Calculations on PdGeF6 (R-3, #148) with PBE yield a calculated density of 4.46 g/cm³, an energy relative to competing phases of -20 meV per atom and a cohesive energy (E_coh) of 3.70 eV/atom.
With PBE, we obtain for ScNi2Al5 (Immm, #71) a calculated density of 3.90 g/cm³, an energy relative to competing phases of 87 meV per atom, a cohesive energy (E_coh) of 4.34 eV/atom and an electronic DOS g(EF) of 0.33 per eV per atom.
With PBE, we obtain for W5Si3-type pentavanadium trisilicide a heat of formation of -0.6 eV/atom. In experiments on it, the formation enthalpy is -395 kJ/mol.
Calculations on KSbS2 (C2/c, #15) with PBE yield a magnetization M of 0.0 μB per atom.
With HSE06, we obtain for Na2LiAs (F-43m, #216) a calculated Eg^dir of 1.49 eV.
With r2SCAN+rVV10, we obtain for LaAsSe (Pnma, #62) a magnetization M of 0.0 μB per atom.
Calculations on B2 LaCd with r2SCAN yield a magnetization M of 0.2 μB per atom.
Calculations on KMnS2 (I-42d, #122) with PBE yield a magnetization M of 0.0 μB per atom.